Simulation summary

1. Li2RaSnSe4 [I-42m], (100) surface, 3.6 Å film: HSE06 calculated smallest valence-to-conduction band gap at the same k-point 2.761 eV
2. BaTa2O6 [#162]: MACE-MPA-0+D3(BJ) (machine-learned potential) C44 34.48 GPa, Poisson's ratio (Hill) 0.306, longitudinal sound velocity vl (polycrystalline) 4.561 km s⁻¹, shear sound speed (polycrystalline) 2.410 km s⁻¹, θD^el 320.1 K
3. Sr2VN3 [C2/c]: r²SCAN+rVV10 cell volume per atom 15.9 Å^3/atom
4. Sc5Si3 [#193], Mo-on-Sc substitution (Mo(Sc)) (15-fold site), sublattice concentration 1/20: LDA (remark: doubtful: it includes the strain energy of another functional's geometry) energy of substitution 1.24 eV
5. Au4Ag5InSn2 [P3m1], Zn substituting for Sn (site 1 of 2), 1 in 8: HSE06 energy of substitution -0.71 eV
6. La2Pd5P2 [#123], S-on-P substitution (S(P)), sublattice concentration 1/8: SG4 DOS near EF (about ±0.4 eV) 0.354 states/eV per atom
7. PbSnPo2 [#166]: GGA-PBEsol (remark: without LO-TO splitting) ω_max(Γ) 102 cm⁻¹
8. ordered Sn0.1875Ge0.6875Si0.125 [#156], neutral vacancy on the Ge sublattice (V(Ge)) (site 6 of 11), 48-atom simulation cell, with respect to the elemental phases: WC (remark: doubtful: it includes the strain energy of another functional's geometry) energy of formation 1.04 eV
9. BaSiTe3 [#2]: r²SCAN cell volume per atom 37.6 Å^3/atom
10. thortveitite-type Y2Si2O7, Fe-on-Si substitution (Fe(Si)), sublattice concentration 1/6: PBEsol+U M_tot per cell 4 μB, maximum spin magnetic moment on a single atom 3.701 μB
11. ScPd5Al4 [#123], W-on-Sc substitution (W(Sc)), sublattice concentration 1/4: MACE-MPA-0 (machine-learned potential) energy of substitution 2.48 eV
12. Ba3Ta2O7 [#139]: HSE06 DOS near EF (about ±0.4 eV) 0.215 states/eV per atom